Simulation summary

| Formula | Symmetry | Functional | Result |
|---|---|---|---|
| Th2CI3 | C2/m | DFT (r2SCAN) | ρ 6.73 g/cm³; E_hull (compound itself excluded from the hull) -27 meV/atom; E_coh per atom 5.08 eV per atom; density of states at the Fermi level 0.19 per eV per atom |
| Li6TlSn3 | P21/m | DFT (r2SCAN) | ρ 5.06 g/cm³; E_hull (compound itself excluded from the hull) 26 meV/atom; E_coh per atom 2.47 eV per atom; density of states at the Fermi level 0.23 per eV per atom |
| Gd₄AsSe₃ | I4/mmm, tetragonal | DFT (r2SCAN) | ρ 7.85 g/cm³; E_hull (compound itself excluded from the hull) 1 meV/atom; E_coh per atom 5.32 eV per atom; density of states at the Fermi level 0.44 per eV per atom |
| Ag₃Au₂Sn | Fddd, orthorhombic | DFT (PBEsol) | ρ 13.08 g/cm³; E_hull (compound itself excluded from the hull) 28 meV/atom; density of states at the Fermi level 0.27 per eV per atom |